r2SCAN-D4/SMD//B3LYP-D4 gives the aqueous reaction GeF3-NH2 + F⁻ (Ge–N cleavage, cluster model of an oxidized Ge nitride surface) (extra explicit waters: 3, etchant: 1 M, mechanism: associative) (remark: this method missed its lab check) a Gibbs free energy of the reactant complex relative to the separated reactants at 25 °C of 22.6 kJ/mol, a ΔG of the first intermediate (adduct) vs. separated reactants at 25 °C of -23.1 kJ/mol, a Gibbs free energy change from the isolated reactants to the second transition state (involving 2 H transfers) at 25 °C of -12.0 kJ/mol, a ΔG(IM2) relative to isolated reactants (adduct, T = 25 °C) of -43.1 kJ/mol, a Gibbs energy ΔG of transition state 3 (involving 2 hydrogen transfers) at 25 °C referenced to the reactants at infinite separation of -42.3 kJ/mol and a relative free energy ΔG of the adduct INT3 at 25 °C with the separated reactants as reference of -58.1 kJ/mol. RPBE//r2SCAN+rVV10 predicts that the etch step (*Ge)GeH3 + *Ge-H → *Ge + *Ge + GeH4(g) (GeH4 leaving, with a neighbour's H; once the site has reacted with 2 H2) on H-covered Ge(111) with one adatom bound to each topmost Ge (cell area 1.25 nm²) (remark: not checked against measurements; may include the relief of strain in an etched pit) has a reaction energy to the pre-desorption adsorbed state of 0.05 eV. ωB97M-V//ωB97X-D3(BJ) gives the homogeneous gas reaction CrO2Cl2 + SiCl3 → CrO2Cl + SiCl4 (abstraction route) (remark: this method missed its lab check on transition metals' reaction enthalpies) an enthalpy of reaction at 298 K of -202.9 kJ/mol, a free enthalpy of reaction ΔrG at 100 °C and 1 bar of -203.2 kJ/mol, a free enthalpy of reaction ΔrG at 200 °C and 1 bar of -202.8 kJ/mol, a free enthalpy of reaction ΔrG at 300 °C and 1 bar of -202.4 kJ/mol and a free enthalpy of reaction ΔrG at 400 °C and 1 bar of -201.9 kJ/mol. G0W0@ωB97X-D3(BJ)//ωB97X-D3(BJ) predicts that gaseous AlBr3(NHMe2) (name: tribromo(dimethylamine)aluminium) (remark: not checked against measurements) has an IE of occupied level 8, numbered from the top with degenerate levels merged of 14.7 eV, an IE of occupied level 9, numbered from the top with degenerate levels merged of 15.0 eV, an IE of occupied level 10, numbered from the top with degenerate levels merged of 15.5 eV, an IE of occupied level 11, numbered from the top with degenerate levels merged of 16.9 eV, an IE of occupied level 12, numbered from the top with degenerate levels merged of 17.7 eV and an IE of occupied level 13, numbered from the top with degenerate levels merged of 18.8 eV. r2SCAN+rVV10 gives a surface W atom (bonded to 10 W, and to O of the adsorbate; level with the adsorbate-free surface's top heavy atom; one of 2 alike) beside the adsorbed product of the step OH* → O* + H* (earlier: OH is adsorbed alone) on adsorbate-free W (110) facet (areal coverage of 0.88 per square nanometer) (remark: the product may have lower forms) a shortest W–W bond length of 2.68 Å, a d_max(W–W) of 3.17 Å and a W–O bond length to the adsorbate of 2.02 Å. r2SCAN meta-GGA gives a CuInP2S6-type monolayer of CuYP2S6 (relaxed from a polar start, dipole pointing up) (remark: the same calculation in r2SCAN+rVV10 missed its lab check; another form is lower than the polar one) a mobile-cation height above the midplane of 1.306 Å. r2SCAN meta-GGA predicts that wurtzite Zn0.67Mg0.33O with In on 4.17% of the cation sites and compensating vacancies on 2.08% of the cation sites (stress-free, one quasi-random Zn29Mg16In2O48 cell, single domain) (remark: not checked against measurements) has an e31 of -0.54 C/m2, an e15 of -0.42 C/m2 and a clamped-film piezoelectric coefficient e31,f of -1.69 C/m2. r2SCAN ΔSCF predicts that the metal atom (of those within 4 Å) whose 1s level changes most at an O vacancy (charge +2) in amorphous InGaZnO4 with a low mass density of 4.75 g cm⁻³ (remark: not checked against measurements; a learned potential made the glass; without the cell's charged background, about 0.2 eV higher per unit of positive charge; some sites include a lasting rearrangement of the glass) has an average Zn 2p binding energy shift for 14 sites occupied by Zn, with respect to the Zn average in the defect-free film of 0.60 eV, a min. ΔBE(Zn 2p) (14 Zn sites, vs. mean Zn BE of the defect-free film) of -0.08 eV and a Zn 2p core-level shift (CLS) from the mean Zn 2p BE of the defect-free film, maximum across the 14 sites that are Zn of 1.62 eV. ωB97M-V//ωB97X-D3(BJ) gives the gas-phase dissociation Cr(C2Me2)(CO)4⁻ → Cr(CO)4⁻ + MeC≡CMe (C2Me2: 2-butyne) (remark: not checked against measurements) a dissociation energy D_0 of 1.29 eV. r2SCAN with half a core hole predicts that an O atom (neighbours Ga at 1.89 Å (which has 4 O), Ga at 1.93 Å (4 O), Ga at 1.98 Å (4 O); 2.02 Å from the defect) at an O vacancy (charge +2; the missing O was bonded to 3 Ga; nearest metals Ga at 2.3 Å, Ga at 2.3 Å, Ga at 2.5 Å, Ga at 3.1 Å and Ga at 3.1 Å) in amorphous-phase Ga2O3 (remark: such values missed their lab check; a learned potential made the glass) has an E_onset(with defect) − E_onset(without defect) for the same atom's O K-edge absorption of 0.24 eV and an O K-edge XANES centroid shift (same atom, with defect minus without) of -0.45 eV. BEEF-vdW on rescaled rev-vdW-DF2 geometries predicts that one Pd atom replacing one Si atom 4.6 Å under the Si-terminated (111) face of NiSi2 (remark: the same calculation in rev-vdW-DF2 missed its lab check on pure metals) has a substitution energy of Pd for Si relative to bulk Pd and bulk Si of -0.50 eV. r2SCAN+rVV10 predicts that a shorted capacitor of wurtzite AlN (0001) between Pt(111) electrodes (8 cation planes thick, fcc Pt strained to fit the film, abrupt single-domain model, with 1 N added for each outermost cation at its top interface, polarized toward the top interface, planes counted from the interface that the polarization points away from) (remark: not checked against measurements; an electrode reconstructed) has an electronic density of states D(EF) in cation layer 1 of 0.0065 per eV per cation, an electronic density of states D(EF) in cation layer 2 of 0.0010 per eV per cation, an electronic density of states D(EF) in cation layer 3 of 0.00011 per eV per cation, an electronic density of states D(EF) in cation layer 4 of 1.2e-05 per eV per cation, an electronic density of states D(EF) in cation layer 5 of 8.6e-06 per eV per cation and an electronic density of states D(EF) in cation layer 6 of 0.00011 per eV per cation. r2SCAN ΔSCF predicts that an In atom (with a share of the trapped electrons; neighbours O at 2.08, 2.11, 2.50 and 2.56 Å; nearest metal In at 2.97 Å; 1.64 Å from the defect) at an O vacancy (charge 0; the missing O was bonded to 4 In; nearest metals In at 1.6 Å, In at 2.2 Å, In at 2.2 Å, In at 2.6 Å and In at 3.6 Å) in amorphous ternary oxide containing indium and gallium in a mole ratio of 2 to 1 (remark: not checked against measurements; a learned potential made the glass) has an In 3d XPS binding energy shift vs. the mean over In atoms in the defect-free film of -0.26 eV. PBEsol on r2SCAN geometries predicts that the recoil ejection of HfF from the surface of monoclinic HfO2(-111), initially bare, with O replaced by 2 F at 1.5 per nm² (HfF kicked as a unit along the outward surface normal, shared ligands included, bound by 6 Hf-O and 1 F-Hf bonds, Hf 1.93 Å below the topmost atom, 1.31 nm² supercell, T = 0 K) (remark: not checked against measurements) has a frozen-geometry removal energy E_rem of neutral HfF of 21.18 eV. HSE06 ΔSCF predicts that a Si atom (bonded to 3 O at 1.65 to 1.68 Å and 1 Si at 2.38 Å; 1.3 Å from the defect's centre; 1.5 Å into the amorphous SiO2 from the interface) at an O vacancy (charge -1; spin moment 1 μB; 0.4 Å into the amorphous SiO2 from the interface) in a stack of SiO2 on Si3N4 (remark: atoms' shifts narrowly missed their lab check; one small model of the interface; the mean of any spin-split line; the carrier is trapped on other atoms nearby; the frozen core made Si's shifts 12% too large in test molecules) has a defect-induced shift in the Si 2p binding energy of the same atom of -1.52 eV. r2SCAN meta-GGA predicts that a free-standing 1.12 nm thick (100) film of tantalum carbide in Fm-3m, #225 (5-layer slab) (remark: not checked against measurements) has an excess energy with respect to bulk at 0 K of 0.207 eV atom⁻¹ and an excess energy per unit nominal surface area at 0 K of 1.66 J/m². HSE06-D3(BJ)//r2SCAN+rVV10 gives the reaction O-H* + Zr(NMe2)4 → O-Zr(NMe2)3* + HNMe2 (first ligand exchange) on a-SiO2 (4.1 OH/nm²) (cell area 1.45 nm²) (remark: not checked against measurements; one patch of a glass that a learned potential made; other bonds change too) an overall reaction energy ΔE (isolated reactants → isolated products) of -1.68 eV, an energy change on going from infinitely separated reactants to surface-bound products, before any desorb of -2.46 eV and a desorption energy of the gaseous byproduct of 0.78 eV. B3LYP-D4/C-PCM predicts that TS1 for Si-O cleavage of Si(OH)2F-OSiH3 (SiO2 cluster model) by aqueous F⁻ (6 further explicit waters, etchant at 1 mol/L, associative path; at this point: Si-F forms) has a Si–O(leaving group) distance of 1.630 Å, a magnitude of the imaginary vibrational frequency of 184 cm⁻¹, a length of the forming Si–F bond of 2.331 Å and a forming bond–leaving group bond angle of 79 °. r2SCAN+rVV10 predicts that the reaction Cu* + 2 Cl* + 2 CF3COOH(g) → Cu vacancy + Cu(CF3COO)2(g) + 2 HCl(g) at a top Cu atom (originally bonded to 4 Cl) on CuCl2(001) (1.67 nm² cell) (remark: this method missed its lab check on which materials etch; a lower magnetic state may exist) has an overall reaction energy per removed atom of 3.74 eV. HSE06+rVV10 on r2SCAN+rVV10 geometries gives single Nb atom on free-standing monolayer 1H-MoSe2 with a V_MoSe6 vacancy complex (one Mo and its six Se neighbours missing) (remark: the same calculation in r2SCAN+rVV10 missed its lab check; includes a lasting relaxation of the sheet; the empty opening is metastable) an E_bind at the most favourable binding site, free-atom reference, positive when bound of 7.87 eV, an energy of the transition state for crossing the sheet, with the free atom as zero of -7.13 eV, an energy change from an adatom on the pristine sheet to the most stable site of -5.60 eV and an energy at the through-sheet saddle point with respect to an adatom on the defect-free sheet of -4.86 eV. r2SCAN ΔSCF on r2SCAN+rVV10 geometries predicts that a C atom (bonded to O, and to Si of the surface) of intact adsorbed CO on bare Si0.5Ge0.5(100), with buckled dimers (p(2×2)) (coverage 0.82 per nm²) (remark: one random arrangement of the alloy; less sure, as electrons probably drifted into a level that the hole pulls down) has a C 1s core-level binding energy (CLBE, from the surface's pre-adsorption vacuum level, aligned to one measured peak) of 291.58 eV. r2SCAN+rVV10//rev-vdW-DF2 predicts that the reaction CoCp2* → Co(cyclo[CCHCHCHCH])(Cp)* + H* on Co/Si-terminated CoSi(100) precovered with 1.9 (Cp) per nm² (supercell area of 1.56 nm²) (remark: the same calculation in rev-vdW-DF2 missed its lab check on clean surfaces' barriers; the slab's lower magnetic state isn't used) has a ΔETS relative to the clean surface (gas-phase reference for both) of 0.04 eV. rev-vdW-DF2 gives one gallium atom on an unsupported 1H-TaS2 monolayer with a pair of sulfur vacancies stacked directly above one another in the two faces (at its adsorption site) a shortest Ga–S distance d_min of 2.52 Å. rev-vdW-DF2//r2SCAN+rVV10 gives the etch reaction PbF2(s) + 2 PMe3(g) → PbF2(PMe3)2(g) of solid PbF2 in Fm-3m (remark: only r2SCAN+rVV10 has a lab check's verdict) an overall reaction energy per removed atom of 0.88 eV. DFT (PBEsol) predicts that the band of the bend of OH bonded to three Y (the lower in wavenumber of 2 such; one mode per cell) at the reacting site after the step O-H* + MoO2Cl2 → O-MoO2Cl* + HCl on (111)-oriented bixbyite Y2O3 with a hydroxylated surface (bridging OH: 3.1 nm⁻²) (1.9 nm² surface cell) (remark: not checked against measurements; the product may have lower forms; rough, from few k-points) has an IIR per cell (in-plane, x + y) of 400 km/mol. PBEsol at r2SCAN's lattice gives the Na–H complex (Na_Sr–H_i) in antiferrodistortive strontium titanate (charge 0, C1 but nearly Cs symmetry, local vibrational mode: the only one, mainly a stretch of O-H) (remark: the perfect host has unstable modes in r2SCAN) a harmonic vibrational frequency of 3584 cm⁻¹. HSE06 on r2SCAN+rVV10 geometries gives magnesium-doped Hf0.5Zr0.5O2, monoclinic P21/c polymorph, 6.25% cation-site substitution, 3.12% of O sites vacant as compensation (epitaxially strained to the (111) plane of the polar phase at 0% biaxial strain, in its own lowest-energy orientation, single Hf15Zr15Mg2O62 SQS) (remark: not checked against measurements; the monoclinic phase is strongly distorted) a shift of the highest occupied level from its position in the polar Pca2_1 film, using anion alignment of -0.13 eV and an E_CBM − E_CBM(polar Pca21 film), aligned at the anions of 0.01 eV. HSE06 on r2SCAN geometries gives Zn2SnO4 (P4122) with Ti on 12.5% of the Zn sites (3.1×10²¹ cm⁻³) (periodic array of neutral dopants, site beside 6 O, at the undoped r2SCAN lattice, no spin-orbit coupling) (remark: this method missed its lab check) a rigid-band blue shift of the absorption edge of the undoped host at the same electron density of 1.940 eV, an electron effective mass from the plasma frequency (undoped host, rigid bands, same n) of 0.567 m_0 and an unscreened plasma energy of the undoped host in the rigid-band approximation at the same electron concentration of 2.74 eV. r2SCAN+rVV10 predicts that NO adsorbed on θ-TaN(0001) terminated by a complete layer of NH at the sites of the next N (molecular adsorption, coverage 1.12 nm⁻²) (remark: an idealized termination; a bond of the surface opens) has an adsorption-induced deformation energy of the surface of 1.65 eV, a deformation energy of the adsorbate of 0.46 eV, an E_int between the deformed adsorbate and surface of -2.73 eV, an Ec^nl contribution to E_ads of -0.19 eV, a zero-point energy change upon adsorption (ΔZPE) of 0.08 eV and a highest harmonic vibrational frequency of the adsorbate of 1306 cm⁻¹. PBEsol on HSE06 geometries predicts that a substitutional Zn impurity at the Hf site (Zn_Hf) in HZO in Pc, #7 (polar orthorhombic phase, Hf and Zr in alternate (001) planes, charge -1, spin 1/2, about C1 symmetry, nucleus: O with 2 Zr at 2.05 to 2.14 Å and 1 Hf at 2.15 Å, 2.77 Å from the atom with the most spin) (remark: this charge is never the stable one) has a ¹⁷O isotropic hyperfine coupling constant of -4.10 MHz, an axial component of the ¹⁷O hyperfine tensor, (A∥ − A_iso)/2 of -4.96 MHz, a ¹⁷O quadrupolar coupling constant CQ of 1.94 MHz and a spin density integrated over the atom's Voronoi cell of 0.030 electrons. r2SCAN meta-GGA gives an O atom (bonded to 3 Ga; 2.45 Å from the defect) at an O vacancy with one H 4.0 Å away (charge +1; as H on metal; the missing O was bonded to 3 Ga; the metals nearest to the vacant site are Ga at 1.7 Å, Ga at 2.1 Å, Ga at 2.4 Å, Ga at 3.0 Å and Ga at 3.4 Å) in amorphous ternary oxide containing gallium and zinc in a mole ratio of 5 to 1 (remark: such values missed their lab check; a learned potential made the glass; includes a lasting rearrangement of the glass) an oxygen-17 quadrupolar coupling C_Q of 4.98 MHz and a quadrupole asymmetry parameter η of 0.23. r2SCAN molecular dynamics gives the recoil ejection of Al from the surface of bare a-Al2O3 surface (individual trajectory of aluminum recoiling perpendicularly outward from 1.23 Å below the slab's highest atom, initial kinetic energy 19.55 eV, 4 Al–O bonds to the surface, 0 K, 1.11 nm² cell) (remark: a learned potential made the glass) a magnetization integrated over the atomic spheres of the Al at 4.62 fs of 0.00 μ_B, a magnetization integrated over the atomic spheres of the Al at 9.54 fs of 0.00 μ_B, a magnetization integrated over the atomic spheres of the Al at 14.04 fs of 0.20 μ_B, a magnetization integrated over the atomic spheres of the Al at 20.08 fs of 0.24 μ_B, a magnetization integrated over the atomic spheres of the Al at 27.04 fs of 0.01 μ_B and a magnetization integrated over the atomic spheres of the Al at 33.41 fs of 0.00 μ_B.